First-principles data

Q: What does r2SCAN give for H_i near the a-SiO<sub>2</sub>/a-InGaZnO<sub>4</sub> interface (1.9 Å inside a-InGaZnO<sub>4</sub> from interface 2, O coordination number 1 (q = +1) and 1 (q = -1)) (remark: one site in one model; a metastable level in HSE06; the glass itself may hold the carrier; the H stays a proton, with its electrons on the stack's own atoms; the same calculation in HSE06 missed its lab check)?
A: The transition level above valence band of amorphous InGaZnO4 (0/-1) is 1.38 eV.